{"compound": "short-circuited RuAl(001)/Al₀.₆₇Sc₀.₃₃N(0001)/RuAl(001) capacitor with a wurtzite film and Ru-terminated electrodes", "system": "8 cation planes thick, ordered alloy with zigzag chains of the rarer cation, CsCl-type RuAl strained to fit the film, abrupt single-domain model, at the interface that the polarization points toward", "method": "r2SCAN+rVV10", "remark": "not checked against measurements; the electrode is strained by up to 5.5%", "surface density of contacts between the film's N and the electrode's Ru [per nm²]": 10.9, "shortest N(film)–Ru(electrode) distance [angstrom]": 2.34, "average contact length d_avg from nitrogen in the film to ruthenium in the electrode [angstrom]": 2.43, "surface density of contacts between the film's Al and the electrode's Ru [per nm²]": 24.1, "shortest Al(film)–Ru(electrode) distance [angstrom]": 2.43, "average contact length d_avg from aluminum in the film to ruthenium in the electrode [angstrom]": 2.67}
{"compound": "a shorted capacitor of wurtzite Al0.67Sc0.33N (0001) between RuO2-ended SrRuO3(001) electrodes", "system": "8 cation planes thick, ordered alloy with zigzag chains of the rarer cation, cubic perovskite SrRuO3 strained to fit the film, single domain, at the interface that the polarization points toward", "method": "r2SCAN+rVV10", "remark": "not checked against measurements; the electrode is strained by up to 6.2%; an electrode reconstructed; an interface reacted", "surface density of contacts between the film's N and the electrode's Ru [per nm²]": 7.2, "shortest N(film)–Ru(electrode) distance [angstrom]": 1.71, "average contact length d_avg from nitrogen in the film to ruthenium in the electrode [angstrom]": 2.15, "surface density of contacts between the film's Al and the electrode's O [per nm²]": 8.4, "shortest Al(film)–O(electrode) distance [angstrom]": 1.77, "average contact length d_avg from aluminum in the film to oxygen in the electrode [angstrom]": 1.80}
{"compound": "short-circuited RuO₂(100)/AlN(0001)/RuO₂(100) capacitor with a wurtzite film and O-terminated electrodes", "system": "8 cation planes thick, rutile RuO2 strained to fit the film, single domain, at the interface that the polarization points away from", "method": "r2SCAN+rVV10", "remark": "not checked against measurements; an electrode reconstructed; an interface reacted", "surface density of contacts between the film's N and the electrode's Ru [per nm²]": 14.4, "shortest N(film)–Ru(electrode) distance [angstrom]": 1.72, "average contact length d_avg from nitrogen in the film to ruthenium in the electrode [angstrom]": 2.01, "surface density of contacts between the film's Al and the electrode's O [per nm²]": 15.6, "shortest Al(film)–O(electrode) distance [angstrom]": 1.78, "average contact length d_avg from aluminum in the film to oxygen in the electrode [angstrom]": 1.83}